{"formula": "Si–O bond scission in aqueous SiF3-OSi(OSiH3)3, a molecular model of SiO2, by H2O with the aid of H3PO4", "case": "associative attack at 1 molar etchant, with 3 more water molecules included explicitly", "xc": "ωB97M-V/SMD//B3LYP-D4", "remark": "this method missed its lab check", "free energy of the pre-reaction complex with respect to the isolated reactants at 25 °C [kJ mol⁻¹]": 18.3, "Gibbs free energy at 25 °C of adduct intermediate Int1 referenced to the infinitely separated reactants [kJ mol⁻¹]": 4.3, "relative free energy of the second transition structure (H transfer) at 25 °C, with the sum of the isolated reactants set to zero [kJ mol⁻¹]": 16.1, "Gibbs free energy change from the separated reactants to the second intermediate, an adduct, at 25 °C [kJ mol⁻¹]": 0.5, "Gibbs free energy change at 25 °C on going from the separated reactants to transition state 4 (breaking of the Si-O bond) [kJ mol⁻¹]": 31.2, "ΔG(separated reactants → product complex) at 25 °C [kJ mol⁻¹]": 28.6}
{"formula": "combined attack of HF and H3O⁺ on a SiH2(GeH3)-GeH3 cluster representing SiGe with Si–Ge bond rupture in aqueous medium", "case": "3 extra explicit H2O, [preassociated etchant] = 1 M, associative mechanism", "xc": "ωB97M-V/SMD//B3LYP-D4", "remark": "this method missed its lab check", "free energy of the pre-reaction complex with respect to the isolated reactants at 25 °C [kJ mol⁻¹]": 28.3, "Gibbs free energy at 25 °C of adduct intermediate Int1 referenced to the infinitely separated reactants [kJ mol⁻¹]": 109.6, "G(INT2) − G(separated reactants) at 25 °C (bond broken, new group on the center) [kJ mol⁻¹]": 128.7, "ΔG(separated reactants → product complex) at 25 °C [kJ mol⁻¹]": -39.4}
{"formula": "aqueous SiH2(GeH3)-GeH3 + HF2⁻ reaction (Si–Ge cleavage, SiGe cluster model)", "case": "associative attack at 1 molar etchant, with 6 more water molecules included explicitly", "xc": "PBE0-D3(BJ)/SMD//B3LYP-D4", "remark": "this method missed its lab check", "free energy of the pre-reaction complex with respect to the isolated reactants at 25 °C [kJ mol⁻¹]": 28.3, "activation free energy from the separated reactants to the first transition state (Si–F bond formation) at 25 °C [kJ mol⁻¹]": 65.2, "Gibbs free energy at 25 °C of adduct intermediate Int1 referenced to the infinitely separated reactants [kJ mol⁻¹]": 60.2, "G(INT2) − G(separated reactants) at 25 °C (bond broken, new group on the center) [kJ mol⁻¹]": 90.5, "INT3 free energy at 25 °C referenced to infinitely separated reactants (after bond scission, with a new group on the reaction center) [kJ mol⁻¹]": 88.6, "ΔG(separated reactants → product complex) at 25 °C [kJ mol⁻¹]": -19.9}
{"formula": "aqueous HF + H3O⁺ etch step on an oxidized Mo nitride surface (cluster MoO2(OH)-NHMoO2OH, Mo-N bond broken)", "case": "3 more waters included explicitly, 1 mol dm⁻³ etchant with its components already associated, metal first takes up the new ligand", "xc": "PBE0-D3(BJ)/SMD//B3LYP-D4", "remark": "this method missed its lab check; includes the metal's uptake of water; the metal may hold too few waters; forms with a further bridge, which can be much lower, were left out", "free energy of the pre-reaction complex with respect to the isolated reactants at 25 °C [kJ mol⁻¹]": 15.6, "ΔG_TS1 referenced to the separate reactants (Mo–F bond making and H transfer, T = 25 °C) [kJ mol⁻¹]": 27.7, "ΔG(INT) relative to isolated reactants (bond unbroken, new metal-bound group other than H₂O, T = 25 °C) [kJ mol⁻¹]": -17.2, "ΔG‡(TS2) with respect to the separated reactants for Mo–N bond scission at 25 °C [kJ mol⁻¹]": 11.5, "ΔG(separated reactants → product complex) at 25 °C [kJ mol⁻¹]": -72.5}
{"formula": "Si–Si bond-breaking reaction between water and SiF3-Si(GeH3)3 (a cluster representing SiGe) under aqueous conditions", "case": "model with 3 extra explicit waters, reacting associatively in pure water", "xc": "LC-ωPBE-D3(BJ)/SMD//B3LYP-D4", "remark": "this method missed its lab check", "free energy of the pre-reaction complex with respect to the isolated reactants at 25 °C [kJ mol⁻¹]": 27.8, "ΔG_TS1 referenced to the separate reactants (Si–O bond making and H transfer, T = 25 °C) [kJ mol⁻¹]": 56.4, "Gibbs free energy at 25 °C of adduct intermediate Int1 referenced to the infinitely separated reactants [kJ mol⁻¹]": 14.7, "ΔG‡ of TS2 (Si–Si scission, 25 °C) measured from the separated reactants [kJ mol⁻¹]": 95.8, "G(INT2) − G(separated reactants) at 25 °C (bond broken, new group on the center) [kJ mol⁻¹]": 93.6, "ΔG(separated reactants → product complex) at 25 °C [kJ mol⁻¹]": -73.5}
{"formula": "acid hydrolysis of the Si–Si bond in the silicon cluster model Si(SiH3)2F-SiH3 by H3O⁺ in aqueous solution", "case": "associative attack at 1 molar etchant, with 3 more water molecules included explicitly", "xc": "ωB97M-V/C-PCM//B3LYP-D4", "remark": "this method missed its lab check; probably too high, as the hydronium must stay beside the bond", "free energy of the pre-reaction complex with respect to the isolated reactants at 25 °C [kJ mol⁻¹]": 44.7, "ΔG‡ of TS2 for Si–Si scission with 2 H transfers at 25 °C, measured from the separated reactants [kJ mol⁻¹]": 198.3, "ΔG(separated reactants → product complex) at 25 °C [kJ mol⁻¹]": -36.9}
{"formula": "wet-etch step in which aqueous F⁻ together with NH4⁺ breaks the Si-O bond of Si(OSiH3)3-OSiH3 (cluster model for SiO2)", "case": "3 extra explicit H2O, [preassociated etchant] = 1 M, associative mechanism", "xc": "r2SCAN-D4/SMD//B3LYP-D4", "remark": "this method missed its lab check", "free energy of the pre-reaction complex with respect to the isolated reactants at 25 °C [kJ mol⁻¹]": 37.0, "activation free energy from the separated reactants to the first transition state (Si–F bond formation) at 25 °C [kJ mol⁻¹]": 43.9, "relative Gibbs energy of the intermediate adduct (25 °C, separated reactants taken as zero) [kJ mol⁻¹]": 29.4, "ΔG‡(TS2) with respect to the separated reactants for Si–O bond scission at 25 °C [kJ mol⁻¹]": 75.1, "ΔG(separated reactants → product complex) at 25 °C [kJ mol⁻¹]": 37.7}
{"formula": "water attack on cluster-modeled SiO2 (Si(OSiH3)2(OH)-OH) with Si-O bond rupture in aqueous solution", "case": "model with 3 extra explicit waters, reacting associatively in pure water", "xc": "r2SCAN-D4/SMD//B3LYP-D4", "remark": "this method missed its lab check", "free energy of the pre-reaction complex with respect to the isolated reactants at 25 °C [kJ mol⁻¹]": 6.0, "activation free energy from the separated reactants to the first transition state (Si–O bond formation) at 25 °C [kJ mol⁻¹]": 52.1, "Gibbs free energy at 25 °C of adduct intermediate Int1 referenced to the infinitely separated reactants [kJ mol⁻¹]": 44.1, "Gibbs free energy change from the separated reactants to the second intermediate, an adduct, at 25 °C [kJ mol⁻¹]": 77.5, "G(INT3, adduct) − G(separated reactants) at 25 °C [kJ mol⁻¹]": 46.3, "ΔG(separated reactants → product complex) at 25 °C [kJ mol⁻¹]": 5.2}
{"formula": "the aqueous oxidation of the Ge-Si bond of GeH(OH)2-SiH3 (a cluster model of SiGe) by H2O2 with HCl", "case": "3 further explicit waters, etchant at 1 mol/L, its parts already together, multistep oxidation", "xc": "r2SCAN-D4/SMD//B3LYP-D4", "remark": "this method missed its lab check", "free energy of the pre-reaction complex with respect to the isolated reactants at 25 °C [kJ mol⁻¹]": 3.4, "IM1 Gibbs energy minus the sum of the isolated reactant Gibbs energies (bond unbroken, T = 25 °C) [kJ mol⁻¹]": 49.2, "G(INT2) − G(separated reactants) at 25 °C (bond cleaved, no new bond in its place) [kJ mol⁻¹]": 32.9, "Gibbs free energy of TS3 (3 H transfers) relative to the separated reactants at 25 °C [kJ mol⁻¹]": 35.6, "relative free energy of intermediate 3 with respect to the isolated reactants (bond broken and not replaced, at 25 °C) [kJ mol⁻¹]": 6.2, "Gibbs energy of the fourth transition state relative to the separated reactants (Ge-O forms, O-O breaks and 2 H transfers, 25 °C) [kJ/mol]": 23.6}
{"formula": "the aqueous oxidation of the Si-H bond of Si(CH3)3-H (a cluster model of hydrogen-rich SiC or SiCO) by HO2⁻", "case": "3 further explicit waters, etchant at 1 mol/L, multistep oxidation", "xc": "r2SCAN-D4/SMD//B3LYP-D4", "remark": "this method missed its lab check", "free energy of the pre-reaction complex with respect to the isolated reactants at 25 °C [kJ mol⁻¹]": 18.7, "ΔG_TS1 referenced to the separate reactants (Si–O bond making and H transfer, T = 25 °C) [kJ mol⁻¹]": 101.1, "Gibbs free energy at 25 °C of adduct intermediate Int1 referenced to the infinitely separated reactants [kJ mol⁻¹]": 90.6, "ΔG‡(TS2) with respect to the separated reactants for Si–H bond scission at 25 °C [kJ mol⁻¹]": 94.6, "G(INT2) − G(separated reactants) at 25 °C (bond broken, new group on the center) [kJ mol⁻¹]": 26.8, "ΔG of TS3 relative to separated reactants (H–O formation, O–O scission, 25 °C) [kJ mol⁻¹]": 72.0}
{"formula": "Si–N bond scission by aqueous HF/HCl in the SiN_x model cluster Si(NHSiH3)(NH2)2-NH2", "case": "3 extra explicit H2O, [preassociated etchant] = 1 M, associative mechanism", "xc": "PBE0-D3(BJ)/SMD//B3LYP-D4", "remark": "this method missed its lab check", "free energy of the pre-reaction complex with respect to the isolated reactants at 25 °C [kJ mol⁻¹]": -44.6, "activation free energy from the separated reactants to the first transition state (Si–O bond formation) at 25 °C [kJ mol⁻¹]": -18.3, "Gibbs free energy at 25 °C of adduct intermediate Int1 referenced to the infinitely separated reactants [kJ mol⁻¹]": -44.3, "Gibbs free energy change from the separated reactants to the second intermediate, an adduct, at 25 °C [kJ mol⁻¹]": -49.9, "G(INT3, adduct) − G(separated reactants) at 25 °C [kJ mol⁻¹]": -87.0, "free energy ΔG of the fourth reaction intermediate referenced to infinitely separated reactants (adduct, 25 °C) [kJ mol⁻¹]": -91.4}
{"formula": "aqueous oxidation of the Si(OH)-Si back bond at a corner site of an H-capped Si10 cluster modelling silicon (111), by H2O2 with HF", "case": "3 additional explicit water molecules, 1 M preassociated etchant, stepwise oxidation", "xc": "PBE0-D3(BJ)/SMD//B3LYP-D4", "remark": "this method missed its lab check", "free energy of the pre-reaction complex with respect to the isolated reactants at 25 °C [kJ mol⁻¹]": 14.2, "ΔG(separated reactants → TS1) for Si-O formation with 3 H transfers at 25 °C [kJ mol⁻¹]": 94.5, "relative Gibbs energy of the intermediate adduct (25 °C, separated reactants taken as zero) [kJ mol⁻¹]": 88.1, "Gibbs free energy change from the free reactants to the second transition state (Si–O bond forms as the Si–Si and O–O bonds break, with 3 hydrogen transfers) at 25 °C [kJ mol⁻¹]": 96.3, "ΔG(separated reactants → product complex) at 25 °C [kJ mol⁻¹]": -466.7}